Calculated properties

With revPBE, we obtain for a 2D form of SnGeBi4Te8 (remark: doubtful: the k-points may have missed a band edge, or a crossing of bands) a computed band gap of 0.3 eV. With GGA-PBEsol, we obtain for wurtzite SiGe in No. 186 (-3.6% [0001] uniaxial strain) (remark: doubtful: so small a gap may close between the k-points) a computed band gap of 0.0 eV. When Si0.5Ge0.5 (alloy, amorphous) is measured, the optical gap is 1.45 eV (film, hydrogenated a-Si,Ge:H, about 50 at.% Ge, glow discharge, Tauc plot). Calculations on thallium(I) iodide in No. 221 (keeping the CsI lattice) with GW (G0W0@LDA) yield a computed band gap of 3.4 eV. When unstrained TlI (Cmcm) is measured, the band gap is 2.8 eV. Calculations on SnSi4C5 in R3m (+1.5% biaxial strain in the (0001) plane) with GFN1-xTB (tight binding) yield a computed band gap of 2.1 eV. Calculations on CdHfSb2 in No. 160 (at 1 GPa) with GGA-PBEsol yield a computed band gap of 0.4 eV. With AM05, we obtain for perovskite calcium titanium oxide in No. 62 (-0.5% [001] uniaxial strain) a computed band gap of 2.4 eV. Measurements on unstrained CaTiO3 (Pnma) find a band gap of 3.5 eV (approximate value). Calculations on cubic PZO in No. 221 with HSE yield a computed band gap of 3.5 eV. Calculations on calcite-type indium orthoborate with HSEsol yield a computed band gap of 4.6 eV. Measurements on it find a band gap of 5.3 eV (calcite type, powder).